Calculated properties

## initially bare tetragonal SrTiO3(001), TiO2-ended, after adsorbing 7.4 HF per nm², 1.21 nm² cell
r2SCAN+rVV10 results
remark: a rebuilt layer, which a real surface needn't reach; from a provisional projection
average ICOHP of the intact O–Ti back bonds before surface modification (lifted surface O bonded to 2 added H): -4.26 eV
⟨ICOHP⟩ of intact O–Ti back bonds after modification (lifted surface O carrying 2 added H): -2.76 eV